Simulation summary

With PBEsol ΔSCF on r2SCAN+rVV10 geometries, we obtain for a C atom (bonded to N and 3 C; C-N 1.51 Å, C-C 1.52 to 1.53 Å) of intact adsorbed SiH2(NHtBu)2 on β-Si₃N₄ (0001) surface without adsorbates (at a coverage of 0.67/nm²) (remark: not checked against measurements; the surface is metastable, as it has a lower form; partly dissociated, with a bond stretched by over 18%; at best metastable, as a reacted form is lower) a core-level C 1s binding-energy shift (relative to C bonded to N and 3 C in gaseous SiH2(NHtBu)2) of 0.18 eV.

Calculations on Os on Ga's site in wurtzite GaN [P63mc] (charge +3, spin 1, about C3v symmetry, nucleus: N with 1 Os at 1.88 Å and 3 Ga at 2.08 Å, 1.88 Å from the atom with the most spin) with HSE yield a principal ¹⁴N hyperfine value (smallest in size) of 3.82 MHz, a principal ¹⁴N hyperfine value (middle in size) of 3.82 MHz, a principal ¹⁴N hyperfine value (largest in size) of -4.22 MHz and a core-polarization part of the isotropic ¹⁴N hyperfine coupling of -4.10 MHz.

Calculations on Ag diffusion via vacancies in ZrC [Fm3̄m, no. 225] (substitutional on the Zr site, paired with a Zr vacancy, chemical potentials limited by the elemental phases or spontaneous vacancy formation, competing compounds neglected) with RPBE on r2SCAN geometries (remark: the same calculation in r2SCAN missed its lab check; a lower resting form isn't counted; an upper bound; a lower path may be missing; diffusion in real samples may be far faster) yield an activation energy of diffusion with equilibrium vacancies (Zr-rich) of 7.54 eV and an activation energy of diffusion with equilibrium vacancies (C-rich) of 6.66 eV.

With HISS, we obtain for an As dangling bond with three Ga back bonds close to the interface of HfO₂ on (110) GaAs (1.2 Å into the GaAs from interface 2, the lower (110) face of GaAs against HfO2, total charge 0, reaction: As• + NH3 → As-NH2 + H) (remark: one path at one site in one model; the released atom ends up bonded, not free; not checked against measurements) a forward barrier of 2.48 eV, a reverse barrier of 0.33 eV and a reaction energy (final less initial state) of 2.15 eV.

With TASK on r2SCAN geometries, we obtain for BP (F-43m) with 3.12% of the B atoms replaced by Si (1.3×10²¹ cm⁻³) (periodically repeated neutral dopants, lattice constants fixed at the undoped r2SCAN values, no SOC) (remark: the same calculation in HSE06 missed its lab check) a Fermi level above the valence band edge of 1.715 eV, an optical effective mass of the electrons of 0.394 m_e and a unscreened plasma energy of 2.16 eV.

Calculations on Ca_Al–Ca_Al in corundum (Al₂O₃) (charge -1, spin 1/2, about C1 symmetry, nucleus: Al with 6 O at 1.84 to 1.99 Å, 1.85 Å from the atom with the most spin) with HSE yield a quadrupole coupling eQVzz/h of ²⁷Al of 2.75 MHz, a field-gradient asymmetry η of 0.65, a net spin on the atom (in its Voronoi cell) of -0.002 electrons, a net s spin on the atom (in its PAW sphere) of -0.001 electrons and a net p spin on the atom (in its PAW sphere) of -0.003 electrons.

With PBEsol ΔSCF on r2SCAN+rVV10 geometries, we obtain for a Mo atom (in Cl3MoO; bonded to O and 3 Cl, and to Pt of the surface) of the adsorbed product of the step MoOCl4 → MoOCl3* + Cl* on Pt(111) (clean surface) (at a coverage of 0.94/nm²) (remark: its lab check passed, but had no case like this; the program warned about the relaxation's electronic state; its calibration, in a metal, may not carry over; the product may have lower forms; about the mean of a spin-split line; less sure for a transition metal in a compound) a core-level Mo 3d5/2 binding energy (from the Fermi level, calibrated to one measured line) of 229.18 eV.

With r²SCAN, we obtain for an H atom (neighbours In at 1.84 Å (which has 3 O), In at 1.87 Å (4 O); nearest O at 2.58 and 2.62 Å) at an O vacancy holding two H (charge 0; as two H on metals; the missing O was bonded to 3 In and 1 Zn; nearest metals In at 1.7 Å, Zn at 2.3 Å, In at 2.4 Å, In at 2.7 Å and In at 3.6 Å) in amorphous In-Zn-O with In:Zn = 1:3 (remark: such values missed their lab check, which had only other elements; a learned potential made the glass) a quadrupole coupling C_Q of ²H of 0.068 MHz and a field-gradient asymmetry η of 0.28.

With PBEsol ΔSCF on r2SCAN+rVV10 geometries, we obtain for an F atom (bonded to C; F-C 1.36 Å; one of 4 alike) of intact adsorbed hexafluorobutadiene on bare monoclinic-phase HfO₂ (1̄11) substrate (at a coverage of 0.76/nm²) (remark: not checked against measurements; at best metastable, as a reacted form is lower) a core-level F 1s binding-energy shift (relative to F bonded to C in gaseous C4F6, a mean over 4 such atoms) of -2.18 eV.

Calculations on P trapped at a vacancy of Si in CoSi [P2₁3, no. 198] (P coordinated by 7 Co and 6 Si, vacancy formation energy included, P referenced to P2 gas and removed Si to elemental Si) with RPBE on rescaled r2SCAN geometries (remark: not checked against measurements) yield a solution energy (without zero-point energy) of -0.15 eV and a solution energy (with zero-point energy from r2SCAN) of -0.11 eV.

With r2SCAN on HSE06 geometries, we obtain for a Mg_B center in c-BN (charge 0, spin 1/2, about C3v symmetry, nucleus: B with 4 N at 1.53 to 1.57 Å, 1.53 Å from the atom with the most spin, mean of 3 alike) (remark: in a test radical the isotropic part was over 25% off the all-electron value) an isotropic ¹¹B hyperfine coupling a of -15.3 MHz and an axial ¹¹B hyperfine coupling b (A∥ = a + 2b) of 1.05 MHz.

With HSE06 ΔSCF on r2SCAN+rVV10 geometries, we obtain for a surface O atom (bonded to Zn, and to Si of the adsorbate; accepting 2 H bonds from O; 0.1 Å above the adsorbate-free surface's top heavy atom) beside the adsorbed product of the step O-H* + SiH2(NEt2)2 → O-SiH2(NEt2)* + HNEt2 on hydroxylated wurtzite ZnO(101̄0) with 3.0 on-top OH, 3.0 μ-OH and 3.0 H₂O per square nanometre (at a coverage of 0.75/nm²) (remark: its lab check passed, but had no case like this; the product may have lower forms) a core-level O 1s binding energy (from the vacuum level of the adsorbate-free surface, calibrated to one measured line) of 535.24 eV and a core-level O 1s binding-energy shift (relative to the substrate's own line) of 0.29 eV.

With r2SCAN+rVV10, we obtain for layered hexagonal (held flat) AlN with Mg on 16.7% of the cation sites and Hf on 16.7% of the cation sites (clamped to the wurtzite phase's (0001) plane at -2% biaxial strain, one quasi-random Al32Mg8Hf8N48 cell) an effective coordination number of N of 3.3 and a mean bond length of N of 1.845 Å.

Calculations on Hf adatom at a close-packed Ni(100) step with transition-state theory on RPBE (remark: the same calculation in r2SCAN+rVV10 missed its lab check on barriers; the adatom is metastable, as it's lower once it enters or rearranges the surface) yield a rate per path of descending the step by a hop (25 °C) of 2e-12 s⁻¹, a rate per path of descending the step by a hop (100 °C) of 1.3e-07 s⁻¹, a rate per path of descending the step by a hop (250 °C) of 0.040 s⁻¹ and a rate per path of descending the step by a hop (400 °C) of 43 s⁻¹.

With optB88-vdW//rev-vdW-DF2, we obtain for the reaction Al(N(CH3)2)3* → Al(N(CH3)2)2* + N(CH3)2* on Al/Ni-terminated NiAl(110) precovered with 3.0 CH2CHCH2 per nm² (1.64 nm² cell) (remark: the same calculation in rev-vdW-DF2 missed its lab check on clean surfaces' barriers; the layer rearranges into a higher form than its reference, and a lower one may exist) an activation barrier from the adsorbed reactant of 1.00 eV, an energy of the transition state relative to the gas-phase reactant of -1.29 eV and an energy of the transition state less that on the clean surface, both relative to the gas of 0.69 eV.

With HSE06 on r2SCAN+rVV10 geometries, we obtain for polar orthorhombic (Pca21) HfO2 with Sn on 6.25% of the cation sites ((001) film at +2% biaxial strain, one quasi-random Hf30Sn2O64 cell, uniform polarization reversal with the polar and spacer layers swapping roles) (remark: not checked against measurements; the path passes a structure below both polar states; may be too low, as this method's own top may lie elsewhere) a switching barrier of 5.0 meV per formula unit.

Calculations on loss of one H atom from adsorbed CH₃N(CH₂)CH₂CH₂N(CH₃)CH₃ to the surface, forming CH₃N(CH)CH₂CH₂N(CH₃)CH₃* and H*, on Al-terminated Ni₂Al₃(101̄1) with r2SCAN+rVV10//rev-vdW-DF2 (remark: not checked against measurements) yield a reaction energy (each species adsorbed separately) of 0.13 eV.

With r2SCAN+rVV10, we obtain for the etch step F(g) → F (on the site's own Ge), with the surface's Ge-F parted, and Si-F formed (the first reaction of F• near the Ge-Si back bond of (*Si)GeF3; once the site has reacted with 2 F2) on Si₀.₅Ge₀.₅(100)-(2×1) with its dimer atoms each bearing one F (Ge site, starting bonds (Å): F 1.70, F 1.74, F 1.75, Si 2.38, cell 1.22 nm²) (remark: not checked against measurements; its electronic state is in doubt; one random arrangement of the alloy) a reaction energy (from the separated reactants to the product) of -3.66 eV.

Calculations on an O atom (neighbours Ga at 1.85 Å (which has 4 O), In at 2.14 Å (5 O), In at 2.32 Å (6 O), In at 2.33 Å (6 O)) in amorphous In-Ga-O with In:Ga = 2:1 (quenched structure 6, no defects, broadening of 1 eV, energy axis shifted so the ZnO peak matches experiment) with r2SCAN with half a core hole (remark: such values missed their lab check; a learned potential made the glass) yield an onset of the O K-edge absorption (where the cross-section reaches 0.25 Mb) of 531.90 eV, a centroid of the O K-edge absorption (over 528 to 548 eV) of 538.72 eV, a peak energy of the O K-edge absorption (1st of 3 peaks) of 533.4 eV, a peak energy of the O K-edge absorption (2nd of 3 peaks) of 536.5 eV and a peak energy of the O K-edge absorption (3rd of 3 peaks) of 538.8 eV.

With r2SCAN+rVV10 on r2SCAN geometries, we obtain for one impact of a neutral 25 eV Xe atom on monolayer of MoS2 (incident along the normal, aimed at a point 0.1 Å from the highest Mo atom, on a line that passes 1.77 Å from S at the top and 1.80 Å from S at the top, slab at 0 K, at the moment of the greatest force on the projectile) (remark: not checked against measurements; one trajectory, not a mean) a potential energy (relative to the slab at rest and the projectile far away) of 10.64 eV.

With DD-PBE0 on HSE06 geometries, we obtain for P_Si–Ti_Hf in HfSiO₄ [I4₁/amd, no. 141] (charge state -3, total spin 1, approximate point group C1) a net spin on all the Hf atoms of 0.02 electrons, a net spin on all the O atoms of 0.22 electrons, a net spin on all the P atoms of 0.01 electrons, a net spin on all the Si atoms of 0.02 electrons and a net spin on all the Ti atoms of 1.73 electrons.

Calculations on the reaction Mo((CH3)3CNH)((CH3)3CN)N* + H* → Mo((CH3)3CN)N* + (CH3)3CNH2* on Mo/N-terminated β-Mo2N(001) with r2SCAN+rVV10//rev-vdW-DF2 (remark: the same calculation in rev-vdW-DF2 missed its lab check; the barrier may be far too high, as the path may not begin at the reactant's lowest pose; only an estimate, as no saddle converged) yield an activation barrier from the separately adsorbed reactants of 2.05 eV.

Calculations on the gas-phase protolysis WCl2F3 + HF → WClF4 + HCl with ωB97X-D3(BJ) yield a W-Cl distance (reacting bond in the first reactant) of 2.23 Å, a W-Cl Mayer bond order (reacting bond in the first reactant) of 1.24, a Hirshfeld charge on the W in the first reactant of 0.77 e, a H-F distance (reacting bond in the second reactant) of 0.93 Å and a H-F Mayer bond order (reacting bond in the second reactant) of 0.97.

Calculations on substitutional Cl at the O site in a-InGaZnO with In:Ga:Zn = 4:1:1 (on the site of a host O formerly bound to In (2.12 Å), In (2.15 Å), In (2.17 Å) and In (2.20 Å)) with HSE06 (relaxed in HSE06) (remark: a learned potential made the glass; not checked against measurements; one site in one model; includes a lasting rearrangement of the glass) yield a reaction energy of filling the O vacancy (negative if favourable) (from ½Cl2, charge 0 when empty and +1 when filled, Fermi level at the conduction band minimum) of -1.91 eV and a reaction energy of filling the O vacancy (negative if favourable) (from ½Cl2, charge +2 when empty and +1 when filled, Fermi level at the conduction band minimum) of -0.80 eV.

With r²SCAN, we obtain for Mg_Sc–V_O in C-type Sc₂O₃ (charge state -1, at the Sc site with 6 O neighbors at 2.12 Å) (remark: leaves out electrons in basins with no nucleus) a Bader charge of O (one atom 3.3 Å from the defect's centre) of -1.40 e, a Bader charge of O (one atom 3.4 Å from the defect's centre) of -1.39 e, a Bader charge of Sc (one atom 3.5 Å from the defect's centre) of 2.06 e, a Bader charge of O (one atom 3.5 Å from the defect's centre) of -1.40 e, a Bader charge of Sc (one atom 4.0 Å from the defect's centre) of 2.06 e and a Bader charge of Sc (one atom 4.1 Å from the defect's centre) of 2.06 e.

With HSE, we obtain for Si_As–V_B in zinc blende BAs (energetically preferred configuration in each charge state) (remark: not checked against measurements) a change in formation energy at a hydrostatic volume change of -1.5% (charge 0) of -32 meV, a change in formation energy at a hydrostatic volume change of +1.5% (charge 0) of 19 meV, a change in formation energy at -2% biaxial strain in the (001) plane in the most favourable orientation (charge 0) of -134 meV, a change in formation energy at +2% biaxial strain in the (001) plane in the most favourable orientation (charge 0) of -16 meV, a change in formation energy at -1% strain under uniaxial stress along [110] in the most favourable orientation (charge 0) of -44 meV and a change in formation energy at +1% strain under uniaxial stress along [110] in the most favourable orientation (charge 0) of -11 meV.

Calculations on a C atom (bonded to H and 2 C, and to C of the surface) of intact adsorbed acetylacetone (enol) on bare diamond(100), with symmetric dimers (2×1) (at a coverage of 0.99/nm²) with r2SCAN ΔSCF on r2SCAN+rVV10 geometries (remark: at best metastable, as a reacted form is lower) yield a core-level C 1s binding energy (from the vacuum level of the adsorbate-free surface, calibrated to one measured line) of 290.27 eV, a core-level C 1s binding-energy shift (relative to the substrate's own line) of -0.68 eV, an initial-state part of the C 1s shift (relative to the substrate's own line) of -0.96 eV and a final-state (screening) part of the C 1s shift (relative to the substrate's own line) of 0.28 eV.

With HSE, we obtain for Al on Zr's site next to La on Zr's site in HfZrO4 [Pc] (polar orthorhombic phase, Hf and Zr in alternate (001) planes, charge -1, spin 1/2, about C1 symmetry, nucleus: Zr with 7 O at 2.06 to 2.22 Å, 2.15 Å from the atom with the most spin) (remark: this charge is never the stable one; the isotropic part is numerically unsure by about 3 MHz; the isotropic part lacks core polarization) an isotropic ⁹¹Zr hyperfine coupling a of 6.84 MHz.

Calculations on Ho-doped tetragonal (P42/nmc) ZrO₂ with Ho on 18.8% of cation sites and compensating vacancies on 4.69% of O sites (0 GPa, Zr₂₆Ho₆O₆₁ quasirandom supercell, single configuration) with DFT-LDA (remark: the same calculation in r2SCAN+rVV10 missed its lab check; the tetragonal cell is distorted, and is tetragonal only on average; nearer to cubic than to tetragonal) yield a mean static permittivity (at fixed strain) of 30.9, a lowest principal static permittivity (at fixed strain) of 28.6, a middle principal static permittivity (at fixed strain) of 30.0 and a highest principal static permittivity (at fixed strain) of 34.1.

Calculations on the reaction O-H* + WF6 → O-WF5* + HF (first ligand exchange) on α-quartz SiO₂(101̄0), vicinal silanol coverage 7.6 nm⁻² (1.31 nm² supercell) with ωB97M-V//r2SCAN+rVV10 (remark: r2SCAN+rVV10 missed its lab check on barriers) yield an activation barrier (from the adsorbed state) of 0.63 eV, a transition-state energy (relative to the separated reactants) of 0.28 eV, a reverse barrier (from the adsorbed products) of 0.13 eV and an overall barrier (largest rise from any state to a later one, desorption included) of 0.63 eV.

With r2SCAN+rVV10, we obtain for the etch step (*Si)2CF2 → the surface without it + CF2(g) (CF2 leaving; once the site has reacted with 1 F2; C in place of the reacting Si atom) on fluorine-passivated Si(100)-2×1 surface with one fluorine atom on each dimer atom (cell area 1.18 nm²) (remark: its k-points omit Γ, so the gap may be too wide) a highest occupied level of the slab (before the step, relative to vacuum) of -6.80 eV, a lowest unoccupied level of the slab (before the step, relative to vacuum) of -5.35 eV, a highest occupied level of the slab (after the step, with any gaseous product gone, relative to vacuum) of -6.70 eV and a lowest unoccupied level of the slab (after the step, with any gaseous product gone, relative to vacuum) of -5.78 eV.

With HSE, we obtain for Ag on Zn's site in MgZn3Se4 [P-43m] (an ordered alloy, with the pure elements as reservoirs) (remark: not checked against measurements) a formation energy with Fermi level in mid gap of 1.81 eV, a most stable charge with Fermi level in mid gap of -1 e, a formation energy with Fermi level at valence band top (charge +1) of 2.42 eV, a formation energy with Fermi level at valence band top (charge 0) of 2.59 eV and a formation energy with Fermi level at valence band top (charge -1) of 3.13 eV.